Calculated properties

## KRbCo4Se4 [Cmmm]
r²SCAN results
remark: doubtful: it relaxed to a cell whose proportions differ from the given one's by over 8%
net magnetic moment μ: 0.99 μB per atom